When N on O's site next to a vacancy of Al in rhombohedral LaAlO3 (R-3c) (in its lowest form at each charge) is calculated with hybrid DFT (HSE06) (remark: rough, as the host's stress is far from linear; the pair may not be bound; not checked against measurements), the pressure coefficient of the energy separation from the VBM up to the (+1/-3) level is 9 meV/GPa and the shift per unit pressure of the (+1/-3) trap depth measured from the conduction band edge, E_C − E_T is -18 meV/GPa.